formula; space group; functional; result
ThCdNa₂S₄; P2/m, no. 10; HSE; "calculated least direct gap 3.04 eV; calculated band gap with spin-orbit coupling 2.92 eV; calculated least direct gap with spin-orbit coupling 3.04 eV"
C12H12B2N4; P21/c; r2SCAN+rVV10 shifted to the HSE06 gap; "onset of direct absorption at 1 per μm 4.13 eV; calculated onset above band gap 0.13 eV; onset of direct absorption at 10 per μm 4.13 eV; direct absorption at 589 nm 0.00 per μm; efficiency of an ideal solar cell 0.5 μm thick by direct absorption 0.0 %"
Ca₄SiI₄; C2/m, no. 12; r2SCAN+rVV10; "energy above hull 0.0 meV/atom; cohesive energy 3.61 eV/atom; density 3.70 g/cm³; formation energy with spin-orbit coupling -1.430 eV/atom"
Bi₆CoO₁₆S₂; C2, no. 5; r2SCAN+U; "energy above hull 0.0 meV/atom; density 7.48 g/cm³; formation energy with spin-orbit coupling -1.425 eV/atom"
LiN; Immm, no. 71; r²SCAN; resistivity times mean free path along worst axis 48.9 ×10⁻¹⁶ Ω m²
Al₃Cu₂Mn₂; Cmmm, no. 65; r²SCAN; largest spin moment within a sphere 3.24 μB
BaRhSi2; Cmcm; r²SCAN; "interband ε2 (3 eV) 9.1; interband ε2 (5 eV) 6.9"
Tm₃Na₃TeSe₈; R-3m, no. 166; r2SCAN+rVV10 shifted to the HSE06 gap; "refractive index at long wavelengths 2.75; electronic permittivity 7.57; refractive index at 589 nm 3.35; birefringence at long wavelengths 0.308; birefringence at 589 nm 0.753; onset of direct absorption at 1 per μm 2.20 eV"
KSrBe₂B₂O₆F; P6₃/m, no. 176; r²SCAN; "electrons per atom (filled shells, K 3p) 6.0; band centre from the valence band top (filled shells, K 3p) -11.20 eV; electrons per atom (filled shells, B 2p) 1.1; band centre from the valence band top (filled shells, B 2p) -3.99 eV; electrons per atom (filled shells, O 2p) 5.0; band centre from the valence band top (filled shells, O 2p) -2.32 eV"
PdSrLiF₆; C2, no. 5; r²SCAN; net magnetic moment 0.11 μB/atom
AgCu₃Ca₂Ge₄; P-4m2, no. 115; r²SCAN; "absorption of a small sphere in water (400 to 700 nm) 28 μm²/μm³; absorption of a small sphere in water (700 to 1350 nm) 4.2 μm²/μm³"
NpTlRbBr₆; P-31c, no. 163; r2SCAN+U; magnetisation 0.094 T
Sn₄Au₃AgSr₂; P-4m2, no. 115; r²SCAN; "absorption of a small sphere in water (400 to 700 nm) 21 μm²/μm³; absorption of a small sphere in water (700 to 1350 nm) 6.7 μm²/μm³"
ZnAuPdMn; I-4m2, no. 119; r²SCAN; "mean Bader charge (Mn) 0.90 e; mean Bader charge (Pd) -0.49 e; mean Bader charge (Au) -0.81 e; mean Bader charge (Zn) 0.40 e"
Al₇Sr₆O₁₆; I-43d, no. 220; r²SCAN; states at the Fermi level 0.081 per eV per atom
C7H7MnN7O; Cc; r2SCAN+rVV10; "nearest neighbours (C–H) 1.08 Å; nearest neighbours (N–N) 1.17 Å; nearest neighbours (C–O) 1.23 Å; nearest neighbours (C–N) 1.33 Å; nearest neighbours (Mn–N) 2.13 Å"